Mo [Im3̄m], Pt randomly substituted for Mo, 3.0 per 100 lattice sites
functional: PBEsol
atomic RMSD from ideal lattice sites: 0.04 Å
largest principal strain against the equal-volume perfect lattice in any cell, good to 2 points: 0.1 %

TiSi₂ [Fddd], Mg randomly substituted for Ti, 6.2 per 100 lattice sites, or 19% of the Ti sites
functional: PBEsol
atomic RMSD from ideal lattice sites: 0.08 Å
largest principal strain against the equal-volume perfect lattice in any cell, good to 2 points: 0.6 %

CoSi [P2₁3], Co randomly substituted for Si, 3.1 per 100 lattice sites, or 6% of the Si sites, begun with parallel moments
functional: PBEsol
atomic RMSD from ideal lattice sites: 0.06 Å
largest principal strain against the equal-volume perfect lattice in any cell, good to 2 points: 0.4 %